Simulation summary

Formula & Symmetry & Case & Theory & Remark & Result & experimental value \\
\hline
Ag2HgSnSTe3 & Cm & -0.8% biaxial strain in the (010) plane & GGA-PBEsol & - & V/N 30.1 A^3/atom & - \\
ordered Ga$_2$Al$_{1.5}$In$_{0.5}$As$_3$Bi & Cm & - & HSE12 & - & theoretical minimum direct band gap 0.737 eV & - \\
LaGa$_2$ & P6/mmm & - & PBEsol+SOC & - & density of states within about 0.2 eV of the Fermi energy 0.568 states/eV per atom; Fermi-surface average of v$_F$ 4.532 10⁵ m/s & - \\
Cs2MnF4 & I4/mmm & - & r²SCAN & not the ground state & elastic modulus C$_{33}$ 58.82 GPa; elastic modulus C$_{44}$ 9.52 GPa; largest single-site spin moment (m$_{max}$) 4.404 Bohr magnetons; isotropic Poisson ratio (VRH) 0.319; longitudinal wave velocity of the polycrystalline aggregate 3.504 km/s; transverse sound velocity v$_t$ of the polycrystalline aggregate 1.805 km/s & - \\
Nb$_4$Ag$_3$ & P6/mmm & - & PET-MAD-S 1.6 (machine-learned potential) & - & bulk modulus B$_0$ 122 GPa & - \\
LiAgScAlS4 & I-4 & - & r²SCAN & - & E$_f$ -1.40 eV atom⁻¹ & - \\
WSe$_2$ & P-6m2 & -3% biaxial strain in the (0001) plane & HSE06+D3 & - & strain perpendicular to the (0001) plane 1.052 % & - \\
Ag$_2$CdSiSe$_3$Te & Cm & - & GGA-PBEsol & - & V/N 26.3 A^3/atom & - \\
BiInO$_3$ & Pna2$_1$ & +2.25% biaxial strain in the (100) plane, other dimensions held & r²SCAN & - & optical transition energy (median) 6.324 eV; E$_{strain}$ 8.000 meV per atom; average in-plane normal stress (+ tensile, − compressive) 4.192 GPa & - \\
thiourea phase V (CH$_4$N$_2$S) & - & - & HSE06+D3 & doubtful & hole effective mass (harmonic mean over directions) 1.316 m0 & - \\
WTa$_5$Ag$_2$ & P-4m2 & - & HISS & - & theoretical energy band gap 0.00 eV & - \\
WGe$_2$ & Fddd & - & GGA-PBEsol & - & theoretical density 12.15 g/cm3; avg. NN distance r$_{NN}$ 2.664 Å; lattice constant a 4.769 Å; b lattice parameter 8.254 Å; c lattice constant 9.139 Å; average nearest-neighbor distance at the 10-coordinate W site 2.720 Å & WGe2 (MoSi2 type, I4/mmm): density = 12.1 g/cm³ (X-ray density, Ge-rich limit of homogeneity range, X-ray powder diffraction) \\
Ga & Pm-3n & - & r²SCAN & - & theoretical density 6.325 g/cm3; avg. NN distance r$_{NN}$ 2.713 Å; lattice constant a 5.271 Å; mean radius of the first coordination shell around the gallium site 3.037 Å & Ga (Cmce): density = 5.907 g/cm³ (at STP) \\
ordered Hf$_{0.5}$Ti$_{0.5}$SiC$_2$ & P3m1 & - & r2SCAN-L & - & strong-absorption edge at α = 10 × 10⁴ cm⁻¹ 1.268 eV; power reflection coefficient at 589 nm 30.94 %; refractive index at a wavelength of 589 nm 3.341; extinction coefficient κ (λ = 589 nm) 0.713; refractive index at a wavelength of 193 nm 2.441; extinction coefficient κ (λ = 193 nm) 2.253 & - \\
ordered Ta$_{0.5}$Nb$_{0.5}$Fe$_2$Pt & P4/mmm & spins ferromagnetic & SCAN+rVV10 & doubtful: it includes the strain energy of another functional's geometry & E$_f$ -0.38 eV atom⁻¹ & - \\
ilmenite-type ZnSiO$_3$ & R-3 & +1.2% uniaxial strain along [0001] & GGA-PBEsol & doubtful & hole effective mass (harmonic mean over directions) 2.565 m0 & - \\
SrCd$_2$YTe$_4$ & Imma & Imma order with 62% unlike pairs & r2SCAN+D3(BJ)-ATM+SOC & - & theoretical energy band gap 0.00 eV & - \\
Ge3Si4C3 & Cm & - & GFN1-xTB (tight binding) & - & V/N 15.5 A^3/atom & - \\
NbS2 & P-6m2 & - & rSCAN & - & density of states within about 0.2 eV of the Fermi energy 0.874 states/eV per atom; Fermi-surface average of v$_F$ 2.354 10⁵ m/s & - \\
PbF4 & C2/c & - & rVV10 & doubtful & hole effective mass (harmonic mean over directions) 2.909 m0 & - \\
Hg3STe2 & C2 & C2 order with 48% unlike pairs & MACE-MPA-0 (machine-learned potential) & - & E$_f$ -0.12 eV atom⁻¹ & - \\
ordered Sn$_{0.5}$Si$_{2.5}$N$_4$ & Pm & +4.5% shear strain between [010] and [001] & HSE & - & theoretical energy band gap 4.63 eV & - \\
Lu$_5$BiS$_4$ & Immm & - & GGA-PBEsol & - & V/N 20.7 A^3/atom & - \\
Mg$_4$MnCd$_3$S$_4$Te$_4$ & Cm & +4.5% uniaxial strain along [010] & TPSSh & - & net spin moment 0.31 μB per atom & - \\